Simulation summary

Task: estimate the rev-vdW-DF2 result for SiCl2CH3* → SiClCH3* + Cl* on Ru(0001) (remark: not checked against measurements).
Answer: energy of reaction with all species adsorbed separately -0.80 eV

Task: estimate the RPBE//rev-vdW-DF2 result for Rh(CH3)(PF3)2* + H* → Rh(PF3)2* + CH4* on Rh(111) (remark: this method puts whole depositions too far uphill).
Answer: energy of reaction with all species adsorbed separately -0.56 eV

Q: What does HSE06-D3(BJ)//r2SCAN+rVV10 give for the reaction WF6 → WF5* + F* at a full inhibitor layer of (dimethylamino)trimethylsilane (bound by SiMe3(NMe2) + H* → SiC3H9* + C2H7N; 2.8 per nm²) on OH-terminated amorphous SiO2 (4.1 OH nm⁻²) (1.45 nm² cell) (remark: not checked against measurements; one patch of a glass that a learned potential made; the slab has a lower form)?
A: The ΔE, separated reactants → adsorbed products is 0.58 eV.

Q: What does r2SCAN+rVV10//rev-vdW-DF2 give for the reaction CH3C(CH3)O* → CH3CCH3* + O* on Al-terminated γ-TiAl(110) (remark: not checked against measurements; the slab's lower magnetic state isn't used)?
A: The energy of reaction with all species adsorbed separately is -0.82 eV.

Q: What does RPBE//rev-vdW-DF2 give for SiH2* → SiH* + H* on the Si-terminated NiSi2(111) surface (remark: not checked against measurements)?
A: The energy of reaction with all species adsorbed separately is -0.13 eV.

Q: What does r2SCAN+rVV10//rev-vdW-DF2 give for the reaction CH2CHC* → CHCHC* + H* on Si-terminated IrSi(011) (axes b < a < c) (remark: not checked against measurements)?
A: The energy of reaction with all species adsorbed separately is 0.07 eV.

Task: estimate the optB88-vdW//rev-vdW-DF2 result for cyclo[CCCH2CH2CCHCH2CH2](ads) + O(ads) → cyclo[CCCH2CH2CCCH2CH2](ads) + OH(ads) on Ir(211) (remark: not checked against measurements).
Answer: energy of reaction with all species adsorbed separately 0.53 eV

Task: estimate the optB88-vdW//r2SCAN+rVV10 result for the reaction O-H* + SiH4 → O-SiH3* + H2 on OH-terminated amorphous Al2O3 (7.2 OH nm⁻²) (1.11 nm² cell) (remark: not checked against measurements; one patch of a glass that a learned potential made; other bonds change too; the slab has a lower form).
Answer: ΔE, separated reactants → adsorbed products -0.79 eV, reaction energy from the separated reactants to the separated products -0.66 eV and energy of desorption of the volatile product 0.14 eV

Task: estimate the r2SCAN+rVV10 result for the reaction WF6 → WF5* + F* at a full inhibitor layer of acetic acid (bound by AcOH → C2H3O2* + ½ H2; 5.6 per nm²) on pristine TiN(100) (1.78 nm² cell) (remark: not checked against measurements; other bonds change too; the inhibitors move aside, over an unknown barrier).
Answer: ΔE, separated reactants → adsorbed products -0.81 eV

Q: What does r2SCAN+rVV10//rev-vdW-DF2 give for the reaction SiH* → H* + Si* on Mo(110) precovered with 6.2 Br per nm² (1.12 nm² cell) (remark: not checked against measurements)?
A: The energy of reaction with all species adsorbed separately is -0.12 eV.

Q: What does r2SCAN+rVV10//rev-vdW-DF2 give for the dissociation of CH3NH2* into CH3NH* and H* on the Si-terminated HfSi(210) surface (lattice parameters b < c < a) (remark: not checked against measurements)?
A: The energy of reaction with all species adsorbed separately is 0.44 eV.

Q: What does rev-vdW-DF2//r2SCAN+rVV10 give for the reaction O-H* + Ru(PhEt)(Et-chd) → O-Ru(Et-chd)(PhEt·H)* (Ru(PhEt)(Et-chd) = (1-ethyl-1,4-cyclohexadiene)(ethylbenzene)ruthenium) on β-Si3N4(0001) with 6.0 OH and 6.0 NH per nm² (1.50 nm² cell) (remark: not checked against measurements; the slab has a lower form)?
A: The ΔE, separated reactants → adsorbed products is -0.03 eV.

Q: What does r2SCAN+rVV10//rev-vdW-DF2 give for the reaction CH3C(CH2)C(CH3)CH3* → dmbd* + H* on Ru/Si-terminated CsCl-type RuSi(110) (dmbd: 2,3-dimethylbutadiene) (remark: not checked against measurements)?
A: The energy of reaction with all species adsorbed separately is -0.06 eV.

Task: estimate the HSE06-D3(BJ)//r2SCAN+rVV10 result for the etch step (*Si)SiCl3 + Cl2(g) → *SiCl + SiCl4(g) (Cl2 breaking the last Si-Si back bond; once the site has reacted with 2 Cl2) on Cl-terminated Si(100)-(2×1), one Cl per dimer atom (1.18 nm² cell) (remark: not checked against measurements; includes the strain of a crowded layer).
Answer: reaction energy from the separated reactants to the separated products -4.21 eV

Q: What does r2SCAN+rVV10 give for the reaction AlCl3 → AlCl2* + Cl* at a full inhibitor layer of butanethiol (bound by BuSH → C4H9* + S* + ½ H2; 2.7 per nm²) on clean W(110) (1.48 nm² cell) (remark: not checked against measurements; the inhibitors move aside, over an unknown barrier)?
A: The ΔE, separated reactants → adsorbed products is -1.81 eV.

Task: estimate the RPBE//rev-vdW-DF2 result for the reaction CHCCHCHC* → CHCHC* + CHC* on N-terminated ε-TaN(10-11) (remark: not checked against measurements).
Answer: energy of reaction with all species adsorbed separately -0.01 eV

Q: What does r2SCAN+rVV10//rev-vdW-DF2 give for the reaction Sc(Me-amd)* → Sc* + Me-amd* on Sc/Si-terminated ScSi(010) (axes c < a < b) (Me-amd: N,N'-dimethylacetamidinate) (remark: this method puts whole depositions too far uphill; the program warned about an electronic state)?
A: The energy of reaction with all species adsorbed separately is 1.12 eV.

Q: What does optB88-vdW//rev-vdW-DF2 give for the dissociation of Mo(CH3C(CH2)(CH3)N)* into Mo* and CH3C(CH2)(CH3)N* on Si-terminated Mo5Si3(110) (remark: this method puts whole depositions too far uphill)?
A: The energy of reaction with all species adsorbed separately is 0.40 eV.

Task: estimate the RPBE//r2SCAN+rVV10 result for the reaction Br* + H* → HBr(g) (recombinative desorption) at two neighbouring rebonded atoms at a step's foot (Si-Br and Ge-H) on Cl-covered Si(001)-(2×1) with rebonded SB step edges, apart from the reacting sites (4.73 nm² cell) (remark: not checked against measurements).
Answer: reaction energy including product desorption 2.34 eV, reaction energy with products still adsorbed 2.01 eV and energy required to desorb the gaseous product 0.33 eV

Q: What does r2SCAN+rVV10//rev-vdW-DF2 give for the reaction Al(hfac)(CH3)* → Al(CH3)* + hfac* on Cu(111) (hfac: hexafluoroacetylacetonate) (remark: this method puts whole depositions too far uphill)?
A: The energy of reaction with all species adsorbed separately is 1.52 eV.

Task: estimate the rev-vdW-DF2 result for the reaction CN* → C* + N* on Si-terminated ZrSi2(021) (axes c < a < b) (remark: not checked against measurements).
Answer: energy of reaction with all species adsorbed separately -0.91 eV

Q: What does rev-vdW-DF2 give for the reaction B2* → 2 B* on Si-terminated MnP-type RhSi(011) (axes b < a < c) (remark: not checked against measurements)?
A: The energy of reaction with all species adsorbed separately is 0.86 eV.

Q: What does RPBE//rev-vdW-DF2 give for the reaction EtCpH* → (EtCp)* + H* on Al-terminated RuAl(100) (EtCpH: 1-ethylcyclopentadiene) (remark: not checked against measurements)?
A: The energy of reaction with all species adsorbed separately is -0.20 eV.

Task: estimate the rev-vdW-DF2 result for the reaction NiCp2* + H* → Ni(Cp)* + CpH* on Ni/Si-terminated NiSi(111) (remark: this method puts whole depositions too far uphill).
Answer: energy of reaction with all species adsorbed separately -2.31 eV

Task: estimate the rev-vdW-DF2 result for the formation of MoO(NH2)* and H2O* from MoO(NH2)(OH)* and H* on the (001) facet of β-Mo2N terminated by both molybdenum and nitrogen (remark: this method puts whole depositions too far uphill).
Answer: energy of reaction with all species adsorbed separately 0.72 eV

Task: estimate the optB88-vdW//rev-vdW-DF2 result for the reaction cyclo[C(CH2CH3)CH2CH2CHCH]* → EtCpH* + H* on Ni(111) (EtCpH: 1-ethylcyclopentadiene) (remark: not checked against measurements).
Answer: energy of reaction with all species adsorbed separately -0.21 eV

Q: What does RPBE//rev-vdW-DF2 give for the reaction Co(CH2CHCH2)* → Co* + CH2CHCH2* on Si-terminated CoSi2(111) precovered with 16.1 Si per nm² (1.12 nm² cell) (remark: this method puts whole depositions too far uphill)?
A: The energy of reaction with all species adsorbed separately is 0.47 eV.

Q: What does rev-vdW-DF2 give for the reaction Cu(hfac)(vtms)* → Cu(CF3C(O)CC(CF3)O)(vtms)* + H* on Al-terminated θ-CuAl2(001) (hfac: hexafluoroacetylacetonate, vtms: vinyltrimethylsilane, SiC5H12) (remark: this method puts whole depositions too far uphill)?
A: The energy of reaction with all species adsorbed separately is 0.33 eV.

Q: What does rev-vdW-DF2 give for the Al(CH3)3Cl + CoCl → Al(CH3)2Cl + Co(CH3)Cl reaction with all species adsorbed on Al/Co-terminated CoAl(110) (remark: this method puts whole depositions too far uphill; the program warned about an electronic state)?
A: The energy of reaction with all species adsorbed separately is -0.59 eV.

Task: estimate the RPBE//rev-vdW-DF2 result for the reaction SiF2I2* → SiFI2* + F* on Si-terminated NbSi2(10-12) (remark: not checked against measurements).
Answer: energy of reaction with all species adsorbed separately -0.48 eV

Task: estimate the HSE06-D3(BJ)//r2SCAN+rVV10 result for the reaction N-H* + GeH4 → N-GeH3* + H2 on amorphous Si2N2O with 1.7 NH2, 3.4 OH and 3.4 NH per nm² (1.18 nm² cell) (remark: not checked against measurements; its edge-sharing tetrahedra may be unusually reactive; one patch of a glass that a learned potential made; the slab has a lower form).
Answer: ΔE, separated reactants → adsorbed products -0.04 eV, reaction energy from the separated reactants to the separated products 0.05 eV and energy of desorption of the volatile product 0.09 eV

Task: estimate the HSE06-D3(BJ)//r2SCAN+rVV10 result for the reaction N-H* + MoO2(acac)2 → N-MoO2(acac)* + Hacac (MoO2(acac)2 = bis(acetylacetonato)dioxomolybdenum) on AlN(0001) fully covered by NH2 and NH3 in a 3:1 ratio, one per top Al site (1.00 nm² cell) (remark: not checked against measurements; the polar slab has an unscreened field).
Answer: ΔE, separated reactants → separated products, annealed surface -0.38 eV